We ran r²SCAN+D4 on Se_Cl (4-fold site) in tetragonal rubidium silver bismuth chloride (Rb2AgBiCl6) (I4/m, no. 87) (1 out of 18) and found that its calculated largest energy gap near the Fermi level is 2.152 eV and its calculated E_gap (HOMO-LUMO) is 0.000 eV.
We ran HSE06 on Se_Te in tetragonal AgAl3As2Te2 (P-4m2, no. 115) (1 out of 8) and found that its calculated largest energy gap near the Fermi level is 1.519 eV and its calculated E_gap (HOMO-LUMO) is 1.519 eV.
We ran PBEsol on Ir_Ta in orthorhombic tantalum oxide (Ta2O5) (Cmmm, no. 65) (1 out of 8) (remark: doubtful: the moment doesn't fit the electron count, so bands are partly filled on this k-mesh) and found that its calculated largest energy gap near the Fermi level is 1.091 eV and its calculated E_gap (HOMO-LUMO) is 0.000 eV. Measurements on undoped Ta2O5 (phase not stated) find a band gap of 3.85 eV (crystalline).
When H_i⁰ in rhombohedral FH4Na5 (R-3m, no. 166) (30-site supercell) is calculated with HSE06, the calculated largest energy gap near the Fermi level is 3.078 eV, the calculated E_gap (HOMO-LUMO) is 1.162 eV, the net μ_spin per cell is 1 μB and the largest local magnetic moment (spin contribution) is 0.048 μB.